Task: estimate the GGA-PBEsol result for orthorhombic NbMo2In9 (space group #69).
Answer: E_f 0.19 eV atom⁻¹

Task: estimate the r²SCAN result for Cs2NaLi3F6 (space group C2).
Answer: average high-frequency dielectric constant 2.217 and orientationally averaged refractive index in the long-wavelength limit 1.489

Q: What does HSE06+BSE give for orthorhombic MgLiVO4 (space group #63)?
A: The exciton binding energy (lowest direct state) is 2.082 eV, the energy of the lowest optically active exciton is 3.476 eV and the RI at 589 nm (incl. excitons) is 1.973.

Task: estimate the GGA-PBEsol result for hexagonal barium gallate (space group #182).
Answer: average electron effective mass 0.35 m_0

Task: estimate the GGA-PBEsol result for tetragonal Ta6IrPd (space group #139).
Answer: elastic stiffness constant C33 324.8 GPa, elastic stiffness constant C44 91.68 GPa, Hill-averaged Poisson ratio 0.377, polycrystalline longitudinal elastic wave velocity vl 4.321 km/s, vt (polycrystal) 1.923 km/s and elastic Debye temperature θD 252.3 K

Q: What does DD-r²SCANH give for ScAlN2 (space group R-3m) (at 16 GPa)?
A: The calculated bandgap is 1.86 eV.

Task: estimate the r²SCAN result for hexagonal TaTiB4 (space group #191).
Answer: density of electronic states g(E) within roughly 0.2 eV on either side of the Fermi level 0.224 states/eV per atom, unscreened plasma energy averaged over polarisation directions 7.123 eV, Drude ħω_p (ab-plane component) 7.102 eV, Drude plasma energy ħω_p along the c axis 7.164 eV, mean ρ0 × λ over crystal directions 8.570 10⁻¹⁶ Ω m² and bulk resistivity × MFP, basal plane 8.663 10⁻¹⁶ Ω m²

Q: What does HSE give for monoclinic Rb2ZrClI3Br2 (space group #8)?
A: The maximum phonon frequency at Γ (simulation cell) is 298.8 cm-1.

Q: What does SOGGA give for tetragonal Mg3TiAg4 (space group #123) (remark: without LO-TO splitting)?
A: The maximum zone-center phonon frequency (no LO-TO splitting) is 269 cm-1.

Task: estimate the rVV10 result for HfZrTiS6 (space group Cm) (+1.2% uniaxial strain along [010]) (remark: without LO-TO splitting).
Answer: maximum zone-center phonon frequency (no LO-TO splitting) 332 cm-1

Task: estimate the r²SCAN result for monoclinic ZrScRh10 (space group #12) (-2.25% [100] uniaxial strain, lateral dimensions fixed).
Answer: minimum optical phonon frequency ω_min at the Γ point (imaginary modes negative) 93.73 cm-1

Q: What does r²SCAN give for tetragonal Cs4Sr4AsPBi2 (space group #107)?
A: The V/N is 45.3 Å^3/atom.

Task: estimate the r²SCAN result for tetragonal Sc3TiZn4 (space group #123).
Answer: phonon contribution to the basal-plane electrical resistivity at 300 K 33.66 μΩ·cm, phonon resistivity ρph parallel to c at T = 300 K 106.8 μΩ·cm and average distance an electron travels between collisions at 300 K 3.839 nm

Task: estimate the r²SCAN result for trigonal Pt3Ag2 (space group #164).
Answer: density of electronic states g(E) within roughly 0.2 eV on either side of the Fermi level 0.728 states/eV per atom, unscreened plasma energy averaged over polarisation directions 6.865 eV, Drude ħω_p (ab-plane component) 7.829 eV, Drude plasma energy ħω_p along the c axis 4.336 eV, mean ρ0 × λ over crystal directions 7.490 10⁻¹⁶ Ω m² and bulk resistivity × MFP, basal plane 6.045 10⁻¹⁶ Ω m²

Q: What does GGA-PBEsol give for tetragonal MgYScAu2 (space group #119)?
A: The minimum optical phonon frequency ω_min at the Γ point (imaginary modes negative) is 69.15 cm-1.

Q: What does HSE give for orthorhombic Ca2ZnNi2 (space group #71) (ε_biax = +0.8% in the (100) plane)?
A: The V/N is 19.6 Å^3/atom.